Calculations on an aluminum substitutional on silicon complexed with potassium in an interstitial position (Al$_{Si}$–K$_{i}$) in alpha-quartz silica [#154] with HSE06 (remark: the host may rearrange around Al_Si–K_i(-2); some electrons of Al_Si–K_i(-2) may be the host's own) yield a total magnetic moment in charge state -2 of 0 Bohr magnetons. With r2SCAN, we obtain for the Al1 In1 S5 Sr2 (010) surface [#36] (top layer a half-occupied layer of S, then S) a calculated band gap at the surface of 1.47 eV. With r²SCAN+rVV10 with HSE06 band edges, we obtain for a missing arsenic atom (VAs) in As4 Mg5 Rb2 [#63] (site 8f at 0 0.27 0.1) a photoluminescence linewidth at 300 K for recombination of a conduction-band electron with the defect in charge state +2 of 0.33 eV. Calculations on the In1 K2 Na1 Sb2 (110) surface [#64] (top layer K, then Sb and Na) with r²SCAN+rVV10 yield a direction-averaged surface stress (tensile positive) of 0.1 N/m. Calculations on S6 Ti1 Zr1 [#6] with HSE06 yield a calculated band gap of the monolayer of 1.50 eV. With r2SCAN, we obtain for the (20-1) surface of monoclinic NiP2 [C2/c] (ending in P over Ni) an E$_{vac}$ − E$_F$ of 4.96 eV. With r²SCAN with HSE06 band edges, we obtain for antisite cadmium on the sulfur sublattice (CdS) in Be1 Cd3 S4 [#121] (in the growth that favours it most) a formation energy (E$_F$ = E$_g$/2) of 1.42 eV. Calculations on paired In-on-Sn and Sn-on-In antisites in Br5 In1 Sn2 [#140] (charge: 0) with r²SCAN+rVV10 yield a formation energy of a close antisite pair of 0.23 eV. With HSE06, we obtain for a beryllium substitutional on boron complexed with a magnesium substitutional on boron (BeB–MgB) in h-boron nitride (remark: Be_B–Mg_B(-2) has rearranged away from the named sites) a pair binding energy for E$_F$ = E$_v$ + E$_g$/2 (energy released on pairing) of 0.03 eV and a pair binding energy for n-type limit, E$_F$ = E$_c$ (energy released on pairing) of 0.03 eV. With r2SCAN, we obtain for the Fe2 Sc1 (100) surface [#227] (top layer 2 Fe, then Sc) an E$_{vac}$ − E$_F$ of 3.85 eV. Calculations on Cd on Ga's site next to a vacancy of Ga in wurtzite GaN [P63mc] with r2SCAN (remark: Cd_Ga–v_Ga(+1) can rearrange into a lower defect; the host may rearrange around Cd_Ga–v_Ga(+1); Cd_Ga–v_Ga(0) can rearrange into a lower defect; the host may rearrange around Cd_Ga–v_Ga(0); Cd_Ga–v_Ga can rearrange into a lower defect) yield a (0/1+) CTL above the VBM of 0.46 eV. Calculations on an yttrium substitutional on aluminum complexed with a missing aluminum atom (YAl–VAl) in sapphire (alumina) with PBE0 (remark: Y_Al–v_Al can rearrange into a lower defect; v_Al can rearrange into a lower defect) yield a pair binding energy for Y$_{Al}^{0}$ + v$_{Al}^{0}$ ⇌ (Y$_{Al}$–v$_{Al}$)$^{0}$ (energy released on pairing) of 0.94 eV, a pair binding energy for Y$_{Al}^{0}$ + v$_{Al}^{1-}$ ⇌ (Y$_{Al}$–v$_{Al}$)$^{1-}$ (energy released on pairing) of 1.10 eV and a pair binding energy for Y$_{Al}^{0}$ + v$_{Al}^{3-}$ ⇌ (Y$_{Al}$–v$_{Al}$)$^{3-}$ (energy released on pairing) of 0.70 eV. With r²SCAN with HSE06 band edges, we obtain for a chromium substitutional on magnesium (CrMg) in H6 Mg1 Sr2 [#164] a number of unpaired electrons in the +4 charge state of 0.00, a number of unpaired electrons in the +1 charge state of 3 and a number of unpaired electrons in the -1 charge state of 5. With r2SCAN, we obtain for Al and Fe on each other's sites in FeAl [P4/mmm] (charge: 0) a formation energy of a close antisite pair of 1.08 eV. With r2SCAN, we obtain for a neutral missing mercury atom (VHg) in Cd1 Hg1 Mg2 S4 [#121] (Hg-rich) a defect formation enthalpy ΔH$_f$ of 3.45 eV. With HSE06, we obtain for the (10-10) surface of Ag3BiTe3 [R-3] (ending in Ag3BiTe3 over Ag3BiTe3, from the bulk band edges) a conduction band minimum below the vacuum level of 4.04 eV. With r2SCAN, we obtain for the (010) surface of La$_2$Si$_2$O$_7$ (lanthanum disilicate) [#12] (top layer La, then 2 O, from the bulk band edges) a VBM depth below vacuum of 4.99 eV. With r²SCAN+rVV10 with HSE06 band edges, we obtain for a cobalt substitutional on magnesium (CoMg) in Cd1 Mg2 Se3 [#9] (site 4a at 0 0.08 0) a (0/1+) CTL above the VBM of 0.34 eV, a donor ionization energy (0/1+) of 2.54 eV, an acceptor ionization energy (1-/0) of 2.80 eV and a (1-/0) CTL below the CBM of 0.08 eV. Calculations on the Ca3 O1 Si1 (110) surface [#74] (top layer a half-occupied layer of CaSi, then Ca, from the bulk band edges) with r2SCAN yield a conduction band minimum below the vacuum level of 2.14 eV. With r²SCAN+rVV10 with HSE06 band edges, we obtain for a magnesium self-interstitial (Mg$_{i}$) in Mg1 Se2 Zn1 [#160] (in the growth that favours it most) (remark: further charges may be stable) a defect formation energy of the +2 charge state for E$_F$ at the valence band edge of -1.52 eV. With r²SCAN with HSE06 band edges, we obtain for antisite lithium on the cadmium sublattice (LiCd) in Cd1 Li2 S4 Si1 [#31] a number of unpaired electrons in the +1 charge state of 0.00, a number of unpaired electrons in the 0 charge state of 1 and a number of unpaired electrons in the -1 charge state of 0.00. With r2SCAN, we obtain for the fcc palladium (110) surface (top layer a half-occupied layer of Pd, then Pd) a magnetic moment within the atomic spheres of the uppermost Pd atoms of 0.41 Bohr magnetons. With r2SCAN, we obtain for the P3 Tc2 (20$\bar{1}$) surface [#12] (top layer a half-occupied layer of TcP, then P) an E$_{vac}$ − E$_F$ of 4.82 eV. Calculations on a random solid solution of Zr$_{0.5}$Y$_{0.5}$B$_{12}$ [#225] with r2SCAN yield an average volume per atom of 7.9 Å^3/atom.